{"formula": "monoclinic HfO2", "sg": "P21/c", "case": "Ba on Hf's site next to interstitial H, charge 0, spin 1/2, about C1 symmetry, nucleus: Hf with 7 O at 1.98 to 2.35 Å, 2.28 Å from the atom with the most spin", "xc": "HSE", "remark": "this charge is never the stable one; the isotropic part lacks core polarization", "isotropic hyperfine coupling constant of ¹⁷⁷Hf [MHz]": -20.4, "¹⁷⁷Hf anisotropic hyperfine parameter b (A∥ = a + 2b) [MHz]": -0.61}
{"formula": "bare Cu(100) substrate", "case": "ordered monolayer of the alkyne C8H6 (R-C≡CH → RCC* + ½ H2, R = phenyl)", "xc": "rev-vdW-DF2", "remark": "not checked against measurements; a small difference, which magnifies errors", "ΔE_rxn per additional molecule for a coverage change from 3.94 to 4.51 nm⁻² (exothermic if negative) [eV]": -1.3, "ΔE_rxn per additional molecule for a coverage change from 4.51 to 5.26 nm⁻² (exothermic if negative) [eV]": -0.2}
{"formula": "titanium disilicide", "sg": "#63", "case": "Sc_Si center, most favorable crystallographically distinct site, rich conditions limited only by the pure elements or spontaneous vacancies, no other intermetallics or compounds included", "xc": "PBEsol on r2SCAN geometries", "remark": "not checked against measurements", "solution energy of Sc under Ti-rich conditions, relative to bulk Sc [eV]": -0.19, "solution energy of Sc under Si-rich conditions, relative to bulk Sc [eV]": 0.82}
{"formula": "gaseous Al(Me-amd)(C2H5)2", "case": "10 Pa in 100 Pa of N2, Me-amd: N,N'-dimethylacetamidinate", "xc": "unimolecular rate theory on PBE0-D3(BJ)", "remark": "the same calculation in ωB97M-V missed its lab check on main-group rates", "log10 of the total unimolecular decomposition rate constant in s⁻¹ at 400 °C, one-step channels": -2.2}
{"formula": "zinc-blende gallium arsenide", "sg": "#216", "case": "Cu_Ga-Sn_Ga, lowest formation energy configuration for each q", "xc": "HSE", "defect level E(0/-1) − E_v, hydrostatic strain with ΔV/V₀ = -1.5% [eV]": 0.270, "defect level E(0/-1) − E_v, hydrostatic strain with ΔV/V₀ = +1.5% [eV]": 0.267, "E_v-referenced 0/-1 charge-state transition energy at -2% biaxial strain in the (001) plane, most favourable orientation [eV]": 0.260, "E_v-referenced 0/-1 charge-state transition energy at +2% biaxial strain in the (001) plane, most favourable orientation [eV]": 0.222, "CTL (0/-1) from the valence band edge at -1% strain, [110] uniaxial loading, most favourable orientation [eV]": 0.260, "CTL (0/-1) from the valence band edge at +1% strain, [110] uniaxial loading, most favourable orientation [eV]": 0.259}
{"formula": "reaction SiH4* + Cl* → SiH3* + HCl* on Mo(321) precovered with 7.2 Cl per nm²", "case": "simulation cell of 1.11 nm² in the surface plane", "xc": "rev-vdW-DF2", "remark": "this method missed its lab check on clean surfaces' barriers; the barrier may be far too high, as the path may not begin at the reactant's lowest pose; the layer rearranges into a higher form than its reference, and a lower one may exist; the path's real top is probably higher; a lower path, on which other bonds change too, may exist; only an estimate, as no saddle converged", "reverse barrier referenced to the products adsorbed separately [eV]": 2.48}
{"formula": "Cl-covered InP(110) at a coverage of 2.7 Cl atoms/nm², starting from the clean surface", "case": "reaction 1/2 Cl2(g) → Cl(surface), lateral cell area of 1.47 nm²", "xc": "r2SCAN+rVV10", "remark": "this method missed its lab check on metals; a rebuilt layer, which a real surface needn't reach", "average reaction energy from zero to this coverage [eV]": -2.06, "mean differential reaction energy over the coverage step from 1.4 per nm² to this coverage [eV]": -2.32}
{"formula": "4H-SiC", "sg": "P63mc", "case": "Mg on Si's site next to Sc on Si's site, in its lowest form at each charge", "xc": "r²SCAN", "remark": "the spin is unsure; not checked against measurements", "acceptor ionization energy (0/1-) [eV]": 0.40, "shift per unit pressure of the (0/-1) defect level measured from the valence band edge, E_T − E_V [meV/GPa]": -1, "pressure coefficient of E_C − ε(0/-1) [meV/GPa]": 3}
{"formula": "Hf(cyclo[CCHCHCHCH])(CH3)2Cp adsorbed on Hf/N-terminated HfN(100)", "xc": "r2SCAN+rVV10//rev-vdW-DF2", "remark": "the same calculation in rev-vdW-DF2 missed its lab check", "formation energy, ΔE_form, using solid Hf, CH4 gas and H2 gas as references [eV]": 9.15}
{"formula": "non-crystalline HfO2 layer over a non-crystalline InGaZnO4 underlayer", "case": "O atom (bonded to 1 H at 0.99 Å, 1 Zn at 1.99 Å and 1 In at 2.02 Å; bonded to the added H; 2.1 Å into the amorphous InGaZnO4 from the interface) at Si on Ga's site with added H (charge +2; 2.6 Å into the amorphous InGaZnO4 from the interface) in a stack", "xc": "HSE06 ΔSCF", "remark": "atoms' shifts narrowly missed their lab check; one small model of the interface; includes a wider rearrangement of the stack", "defect-induced shift in the O 1s binding energy of the same atom [eV]": 1.67}
{"formula": "reaction SiH3CH3* → CH3* + SiH3* on the Ni/Si termination of NiSi(111) precovered by CH2CHCH2 at 1.7 per nm²", "case": "simulation cell of 1.16 nm² in the surface plane", "xc": "r2SCAN+rVV10//rev-vdW-DF2", "remark": "not checked against measurements", "reaction energy for separately adsorbed reactants and products [eV]": -1.35}
{"formula": "amorphous indium gallium oxide with an atomic In:Ga ratio of 1:1", "case": "O atom (neighbours Ga at 1.85 Å (which has 4 O), In at 2.10 Å (5 O), In at 2.18 Å (6 O); 3.98 Å from the defect) at an O vacancy (charge +2; the missing O was bonded to 3 Ga; nearest metals Ga at 2.0 Å, Ga at 2.2 Å, Ga at 2.3 Å, Ga at 3.2 Å and In at 3.5 Å)", "xc": "HSE06 ΔSCF on r2SCAN geometries", "remark": "not checked against measurements; a learned potential made the glass; without the cell's charged background, about 0.2 eV higher per unit of positive charge", "O 1s core-level binding energy shift relative to the O average in the defect-free film [eV]": -0.15}